Simulation summary

At the ωB97X-D3(BJ) level, the transition state of the gas-phase protolysis SiH(N(CH3)2)3 + CH3OH → Si(N(CH3)2)3(OCH3) + H2 (on the singlet potential energy surface) shows a length of the forming H–H bond of 1.17 Å and a Mayer BO (H-H, forming) of 0.34.